[r²SCAN+rVV10] NbCoGe [F-43m], (110) surface, 18.0 Å film (remark: doubtful: it includes the strain energy of another functional's geometry): surface energy = 2.93 J/m2
[EAM (force field)] CoNiCu3 [R3m, #160], (11-20)-oriented surface, 6.2 Å thin film: surface energy = 1.88 J/m2
[DFT (r2SCAN)] Ca4PdIn [C2/c], (001) surface, 11.2 Å film: surface energy = 0.68 J/m2
[DFT-PBEsol] MgNb2Ir2 [P4/mbm, #127], (100)-oriented surface, 11.5 Å thin film: surface energy = 2.71 J/m2